First-principles data

- MoCu5 in #123, (110) surface plane, 7.2 Å thick film: r2SCAN average distance from each atom to its closest neighbor 2.470 Å, distance between the top and bottom atomic planes of the slab 5.369 Å, shortest interatomic contact 2.418 Å
- Rh7Pt in #225, Ni_Pt defect, on 1 of 4 sublattice sites: PBEsol D(E) averaged from about 0.4 eV below to about 0.4 eV above E_F 1.411 states/eV per atom
- RhPt4Al5 in #83, (110) surface plane, 14.3 Å thick film: HSE06 D(E) averaged from about 0.2 eV below to about 0.2 eV above E_F 0.340 states/eV per atom
- rhombohedral barium bismuthate, (10-10) surface plane, 7.1 Å thick film: PBEsol surface energy σ 0.71 J m⁻²
- Ti5Ni4P4 in #2, V_Ti (q = 0) defect (11-fold site), 26-atom supercell, referenced to the pure elements: PET-OMat-S (machine-learned potential) E_form 3.21 eV
- Fe2Ir in #63, (001) surface plane, 10.1 Å thick film: HSE06 (remark: not the ground state; doubtful: it includes the strain energy of another functional's geometry) surface energy σ 1.09 J m⁻²
- Ag2Sn in #12, As_Sn defect, on 1 of 12 sublattice sites: PET-MAD-S 1.6 (machine-learned potential) energy of substitution 0.26 eV
- strontium orthostannate in #64, (110) surface plane, 5.2 Å thick film: HSE06 electron affinity χ 1.70 eV
- KMnF6 in #166: PBEsol average volume per atom 13.9 Å³ per atom
- BaAg2GaGe in P4/nmm, (100) surface, 6.8 Å film: HSEsol calculated band gap E_g 0.00 eV
- NaAgGa2Se4 in I-4: r2SCAN polycrystalline transverse sound velocity 1.622 km/s, Debye temperature derived from elastic moduli 184.4 K
- Al2Si2S5O in #8: Hartree-Fock average volume per atom 18.2 Å³ per atom